ωB97M-V/SMD//B3LYP-D4 gives the aqueous cleavage of the Si-N bond of SiF3-NHSi(NH2)3 (a cluster model of silicon nitride) by F⁻ (3 further explicit waters, etchant at 1 mol/L, associative path) (remark: this method missed its lab check) an Eel(reactant complex) − Eel(separated reactants) of -46.9 kJ/mol, an electronic energy of transition state 1 (silicon–fluorine bond formation) referenced to the infinitely separated reactants of -33.1 kJ/mol, a first-intermediate (adduct) electronic energy relative to the free reactants of -103.2 kJ/mol, an electronic energy at the second saddle point (forming Si···O bond) with the separated reactants taken as zero of -67.8 kJ/mol, an electronic energy of the second intermediate (adduct) relative to the isolated reactants of -77.2 kJ/mol and a relative electronic energy of TS3 (H transfer, separated reactants set to zero) of -69.5 kJ/mol.
ωB97M-V/SMD//B3LYP-D4 gives the aqueous oxidation of the Si-Si bond of SiF3-SiH2CH3 (a cluster model of carbon-doped silicon) by peracetic acid (with 3 extra water molecules treated explicitly, 1 mol L⁻¹ etchant, oxidation via a multistep mechanism) (remark: this method missed its lab check) an Eel(reactant complex) − Eel(separated reactants) of -30.4 kJ/mol, a TS1 electronic energy relative to infinitely separated reactants (Si-O bond forming, H transferring) of -13.9 kJ/mol, an adduct-intermediate electronic energy measured from the reactants at infinite separation of -28.0 kJ/mol, an electronic energy of the second transition state relative to the separated reactants, Si-O forms, Si-Si breaks, O-O breaks and H transfer of -2.7 kJ/mol and an electronic energy ΔE of the product complex referenced to the free reactants of -602.5 kJ/mol.